At the PBEsol level, antiperovskite Fe<sub>3</sub>CuN shows a ΔE<sub>f</sub> of -0.1 eV per atom.